crystal, symmetry, case, experimental value, functional, result
WAlB3 (tungsten aluminum boride), Cm, -, -, SevenNet-0 (machine-learned potential), cell volume per atom 10.3 A^3/atom
wurtzite GaN, P63mc, -, "band gap 3.4 eV (wurtzite, at Γ)", GW (G0W0@PBE), calculated lowest direct band-gap energy E_dir 3.120 eV
Hf3IrSi4 (hafnium iridium silicide), Pm, -, -, DFT (PBEsol), theoretical density 10.99 g/cc; avg. NN distance rNN 2.539 Å; a-axis length 5.131 Å; b-axis lattice constant 3.825 Å; lattice parameter c 6.476 Å; conventional unit-cell parameter β 92.40 degrees
Be2 C1 Li2 Te1, P4mm, pressurized to 20 GPa, -, PW91, cell volume per atom 10.6 A^3/atom